| compound | space group | case | method | remark | result |
|---|---|---|---|---|---|
| (110) TiMnFe2Ni4Sb4 surface | P-42m, #111 | - | DFT (r2SCAN) | on the Ni side of (110), N next to Ti, H to Ni and Ti | dissociation barrier of adsorbed NH3 (r2SCAN) 0.92 eV; transition-state (TS) energy for NH3 splitting at the r2SCAN level -0.41 eV |
| (11-20) CaGa2AlAs3 surface | R3m, #160 | - | DFT (r2SCAN) | on (11−20), N next to Al, H to As and Ca | dissociation barrier of adsorbed NH3 (r2SCAN) 1.01 eV; transition-state (TS) energy for NH3 splitting at the r2SCAN level -0.22 eV |
| HfTiCN | R-3m | (01-18) surface | DFT (r2SCAN) | on (01−18), N next to Hf, H to C and Hf | dissociation barrier of adsorbed NH3 (r2SCAN) 0.81 eV; transition-state (TS) energy for NH3 splitting at the r2SCAN level -0.12 eV |
| (001) Ga8Al7Ge2SiAs14 surface | Cm, #8 | - | DFT (r2SCAN) | on the Ga2Al2GeAs3 side of (001), N next to Al, H to Ge | dissociation barrier of adsorbed NH3 (r2SCAN) 0.98 eV; E_ads(dissociated NH3, adjacent fragments, r2SCAN) -0.96 eV; transition-state (TS) energy for NH3 splitting at the r2SCAN level -0.6 eV |
| (112) GdCo2AsN surface | Cmcm, #63 | - | DFT (r2SCAN) | on the first side of (112), nearest to Gd and N | dissociation barrier of adsorbed NH3 (r2SCAN) 0.92 eV; E_ads(dissociated NH3, adjacent fragments, r2SCAN) -0.26 eV; transition-state (TS) energy for NH3 splitting at the r2SCAN level -0.02 eV |
| (102) InAlBi2 surface | I-42d, #122 | - | DFT (r2SCAN) | on (102), N next to Al, H to Bi | dissociation barrier of adsorbed NH3 (r2SCAN) 1.60 eV; dissociative adsorption barrier of gas-phase NH3 (r2SCAN) 0.32 eV; E_ads(dissociated NH3, adjacent fragments, r2SCAN) -0.28 eV; transition-state (TS) energy for NH3 splitting at the r2SCAN level 0.32 eV |
| (010) TiW2Cr2Co5Ge5 surface | Imm2, #44 | - | DFT (r2SCAN) | on (010), N next to Co and Cr, H to Co | dissociation barrier of adsorbed NH3 (r2SCAN) 0.60 eV; transition-state (TS) energy for NH3 splitting at the r2SCAN level -0.4 eV |
| (3-2-12) NiSc7S6 surface | R-3, #148 | - | DFT (r2SCAN) | on (3−2−12), N next to Sc, H to Ni and Sc | dissociation barrier of adsorbed NH3 (r2SCAN) 0.71 eV; transition-state (TS) energy for NH3 splitting at the r2SCAN level -0.25 eV; E_ads(dissociated NH3, adjacent fragments, r2SCAN) -1.36 eV |
| TiNi14Al | P4/mmm | (101) surface | DFT (r2SCAN) | on the TiNi7 side of (101), N next to Ti, H to Ni and Ti | dissociation barrier of adsorbed NH3 (r2SCAN) 0.84 eV; transition-state (TS) energy for NH3 splitting at the r2SCAN level -0.41 eV |
| (101) TiNi14Si surface | P4/mmm, #123 | - | DFT (r2SCAN) | on the TiNi7 side of (101), N next to Ti, H to Ni and Ti | dissociation barrier of adsorbed NH3 (r2SCAN) 0.81 eV; transition-state (TS) energy for NH3 splitting at the r2SCAN level -0.5 eV |
| K5Tl3O | Immm | (100) surface | DFT (r2SCAN) | on (100), N next to K, H to K and O | dissociation barrier of adsorbed NH3 (r2SCAN) 0.16 eV; transition-state (TS) energy for NH3 splitting at the r2SCAN level -0.32 eV |
| (010) CaEu4C3P2 surface | Pnma, #62 | - | DFT (r2SCAN) | on (010), N next to Eu, H to Eu and P | dissociation barrier of adsorbed NH3 (r2SCAN) 0.52 eV; transition-state (TS) energy for NH3 splitting at the r2SCAN level -0.62 eV |
| (0001) Sr3Yb2As3 surface | P6_3/mcm, #193 | - | DFT (r2SCAN) | on (0001), N next to Yb, H to As, Sr and Yb | dissociation barrier of adsorbed NH3 (r2SCAN) 0.90 eV; transition-state (TS) energy for NH3 splitting at the r2SCAN level -0.02 eV |
| (010) Sc5AsSe4 surface | Immm, #71 | - | DFT (r2SCAN) | on (010), N next to Sc, H to As and Sc | dissociation barrier of adsorbed NH3 (r2SCAN) 1.64 eV; dissociative adsorption barrier of gas-phase NH3 (r2SCAN) 0.65 eV; transition-state (TS) energy for NH3 splitting at the r2SCAN level 0.65 eV |
| Nd4SmTbTa2N8 | C2 | (20-1) surface | DFT (r2SCAN) | on the Nd2TbTaN3 side of (20−1), N next to Nd, H to N and Nd | dissociation barrier of adsorbed NH3 (r2SCAN) 0.41 eV; transition-state (TS) energy for NH3 splitting at the r2SCAN level -0.31 eV |
| CaNiAs | Pnma | (101) surface | DFT (r2SCAN) | on (101), N next to Ca, H to Ca and Ni | dissociation barrier of adsorbed NH3 (r2SCAN) 0.68 eV; transition-state (TS) energy for NH3 splitting at the r2SCAN level -0.09 eV |
| NiAs-type TiSb | P63/mmc | (10-10) surface | DFT (r2SCAN) | on (10−10), next to Ti | dissociation barrier of adsorbed NH3 (r2SCAN) 0.77 eV; transition-state (TS) energy for NH3 splitting at the r2SCAN level -0.46 eV; E_ads(dissociated NH3, adjacent fragments, r2SCAN) -1.27 eV |
| HfSi | Cmcm | (111) surface | DFT (r2SCAN) | on (111), nearest to Hf and Si | dissociation barrier of adsorbed NH3 (r2SCAN) 1.07 eV; transition-state (TS) energy for NH3 splitting at the r2SCAN level -0.02 eV; E_ads(dissociated NH3, adjacent fragments, r2SCAN) -0.79 eV |
| (130) Zr4N5H surface | I4, #79 | - | DFT (r2SCAN) | on (130), N next to Zr, H to N and Zr | dissociation barrier of adsorbed NH3 (r2SCAN) 0.40 eV; transition-state (TS) energy for NH3 splitting at the r2SCAN level -0.53 eV |
| (0001) LaZr3C2N2 surface | R-3m, #166 | - | DFT (r2SCAN) | on (0001), nearest to N | dissociation barrier of adsorbed NH3 (r2SCAN) 0.31 eV; transition-state (TS) energy for NH3 splitting at the r2SCAN level -0.49 eV |
| (120) orthorhombic zinc tin nitride surface | Pna2_1, #33 | - | DFT (r2SCAN) | on (120), N next to Sn, H to N | dissociation barrier of adsorbed NH3 (r2SCAN) 0.07 eV; transition-state (TS) energy for NH3 splitting at the r2SCAN level -1.31 eV; E_ads(dissociated NH3, adjacent fragments, r2SCAN) -2.03 eV |
| (111) LiCa2Ge3 surface | Fmmm, #69 | - | DFT (r2SCAN) | on (111), N next to Ca and Li, H to Ca and Ge | dissociation barrier of adsorbed NH3 (r2SCAN) 0.67 eV; transition-state (TS) energy for NH3 splitting at the r2SCAN level -0.23 eV |
| Nb2Mn4Si5 | Ibam | (011) surface | DFT (r2SCAN) | on (011), next to Nb | dissociation barrier of adsorbed NH3 (r2SCAN) 1.03 eV; transition-state (TS) energy for NH3 splitting at the r2SCAN level -0.34 eV |
| UFeAs | Pnma | (210) surface | DFT (r2SCAN) | on (210), N next to U, H to Fe and U | dissociation barrier of adsorbed NH3 (r2SCAN) 1.13 eV; dissociative adsorption barrier of gas-phase NH3 (r2SCAN) 0.20 eV; E_ads(dissociated NH3, adjacent fragments, r2SCAN) -0.98 eV; transition-state (TS) energy for NH3 splitting at the r2SCAN level 0.2 eV |
| (201) Sc3TaN4 surface | Cmmm, #65 | - | DFT (r2SCAN) | on (201), N next to Ta, H to N and Ta | dissociation barrier of adsorbed NH3 (r2SCAN) 0.68 eV; transition-state (TS) energy for NH3 splitting at the r2SCAN level -0.03 eV |
| (101) YNiSn surface | Pnma, #62 | - | DFT (r2SCAN) | on (101), N next to Y, H to Ni and Y | dissociation barrier of adsorbed NH3 (r2SCAN) 0.61 eV; transition-state (TS) energy for NH3 splitting at the r2SCAN level -0.48 eV; E_ads(dissociated NH3, adjacent fragments, r2SCAN) -1.60 eV |
| (100) Ba2CuO3 surface | Immm, #71 | - | DFT (r2SCAN) | on (100), nearest to O | dissociation barrier of adsorbed NH3 (r2SCAN) 0.25 eV; transition-state (TS) energy for NH3 splitting at the r2SCAN level -0.27 eV; E_ads(dissociated NH3, adjacent fragments, r2SCAN) -0.34 eV |
| (210) LiSrAs surface | Pnma, #62 | - | DFT (r2SCAN) | on (210), N next to Li and Sr, H to As, Li and Sr | dissociation barrier of adsorbed NH3 (r2SCAN) 0.76 eV; transition-state (TS) energy for NH3 splitting at the r2SCAN level -0.07 eV |
| (0001) CaZn2N2 surface | P-3m1, #164 | - | DFT (r2SCAN) | on (0001), N next to Zn, H to N and Zn | dissociation barrier of adsorbed NH3 (r2SCAN) 0.39 eV; transition-state (TS) energy for NH3 splitting at the r2SCAN level -0.16 eV |
| (131) Ti6CN5 surface | C2/m, #12 | - | DFT (r2SCAN) | on (131), N next to Ti, H to N and Ti | dissociation barrier of adsorbed NH3 (r2SCAN) 0.99 eV; dissociative adsorption barrier of gas-phase NH3 (r2SCAN) 0.27 eV; transition-state (TS) energy for NH3 splitting at the r2SCAN level 0.27 eV |
| (10-14) Sc2CO surface | R-3m, #166 | - | DFT (r2SCAN) | on (10−14), N next to Sc, H to C and Sc | dissociation barrier of adsorbed NH3 (r2SCAN) 0.46 eV; transition-state (TS) energy for NH3 splitting at the r2SCAN level -0.33 eV |
| (131) Hf5TiC6 surface | C2/m, #12 | - | DFT (r2SCAN) | on (131), N next to Hf, H to C and Hf | dissociation barrier of adsorbed NH3 (r2SCAN) 0.90 eV; transition-state (TS) energy for NH3 splitting at the r2SCAN level -0.04 eV |